Calculated properties

[r2SCAN on HSE06 geometries] monoclinic zirconia, vacancy-niobium pair (V_O–Nb_Zr), charge -1, spin 1, on the O site with 4 Zr at a mean 2.21 Å, about C1 symmetry, nucleus: Zr with 6 O at 2.01 to 2.32 Å, 3.3 Å from the atom with the most spin: integrated spin magnetization in the atom's Voronoi volume = -0.007 electrons
[HSE06] 3C-silicon carbide, vacancy-phosphorus pair (V_Si–P_Si), 3C polytype, charge 0, spin 3/2, about Cs symmetry, nucleus: Si with 4 C at 1.84 to 1.90 Å, 3.72 Å from the atom with the most spin, mean of 2 alike: integrated spin magnetization in the atom's Voronoi volume = 0.008 electrons, Ns↑ − Ns↓ in the atom's PAW sphere = -0.003 electrons, integrated p spin density inside the atomic PAW sphere = -0.007 electrons, d-orbital spin population in the atom's PAW sphere = 0.010 electrons
[HSE06] HZO (Pc), tungsten-nitrogen pair (W_Hf–N_O), polar orthorhombic phase, Hf and Zr in alternate (001) planes, charge 0, spin 1/2, on the O site with 2 Hf and 1 Zr at a mean 2.11 Å, about C1 symmetry, nucleus: Hf with 7 O at 2.02 to 2.31 Å, 3.77 Å from the atom with the most spin: integrated spin magnetization in the atom's Voronoi volume = 0.004 electrons, d-orbital spin population in the atom's PAW sphere = 0.003 electrons
[DD-PBE0 on HSE06 geometries] baddeleyite-type hafnium oxide, titanium-calcium pair (Ti_Hf–Ca_Hf), charge -1, spin 1/2, about C1 symmetry, nucleus: Hf with 7 O at 2.04 to 2.21 Å, 2.17 Å from the atom with the most spin (remark: this charge is never the stable one): integrated spin magnetization in the atom's Voronoi volume = -0.006 electrons